Calculated properties

Within hybrid DFT (HSE06), cubic K₂SeBr₆ (Fm-3m) is found to have a calculated smallest direct gap of 2.64 eV.
LiCaBi (F-43m) was studied in r2SCANh, where its calculated smallest direct gap equals 2.31 eV and its calculated density equals 4.51 g/cc.